Computed values

r2SCAN predicts that plutonium ruthenium boride (PuRuB4) in Pbam, orthorhombic has an average Bader charge of Pu of 1.55 e, an average Bader charge of Ru of 0.08 e and an average Bader charge of B of -0.41 e.
r2SCAN predicts that La2Pt4GeSb3 in P-4m2, tetragonal has a Bader volume averaged over La sites of 22.5 Å3, a Bader volume averaged over Pt sites of 23.8 Å3, a Bader volume averaged over Ge sites of 17.4 Å3 and a Bader volume averaged over Sb sites of 21.0 Å3.